Calculated properties

Calculations on a (11-20) slab of O6UV2 (P-31m, #162) (9.9 Å thick layer) with DFT-r2SCAN yield a surface energy per unit area of 1.1 J/m².